Computed values

ThTa₂O₇ (C2/m); r2SCAN meta-GGA; max. polar LO freq. 828 1/cm
Ca3GeSe4 (Pmm2); r2SCAN meta-GGA (remark: signs depend on the cell's orientation); SHG coefficient d31 -209 pm/V; SHG coefficient d33 -59.8 pm/V; SHG coefficient d32 -7.54 pm/V
Ga5P3Se2S (Pmm2), at 300 K; r2SCAN meta-GGA; κ_lat (a axis) 25 W m-1 K-1; lattice contribution to the b-axis thermal conductivity 11 W m-1 K-1; c-axis lattice thermal conductivity 14 W m-1 K-1
Bi₈Se₇ (P3̄m1); r2SCAN+rVV10; average frequency weighted by the Bi partial VDOS 73 1/cm; average frequency weighted by the Se partial VDOS 116 1/cm
CaVOS₂ (C2/m); r2SCAN meta-GGA; cell volume per atom 16.2 Å³ per atom
TlPb₂Cl₅ (P2₁/c); r2SCAN+rVV10 (remark: without LO-TO splitting); highest Γ-point phonon frequency 219 1/cm
C₂H₄O₂N₂ (P2₁/c); r2SCAN+rVV10; largest phonon frequency in the Brillouin zone 3141 1/cm; frequency of the uppermost LO branch as q → 0 3140 1/cm; phonon band center 1094 1/cm; Debye temperature from the first moment of the phonon density of states 2099 K; widest phononic band gap 1249 1/cm; vibrational zero-point energy 203.5 meV/atom
Ca₄SbPO (I4mm); r2SCAN meta-GGA; max. polar LO freq. 436 1/cm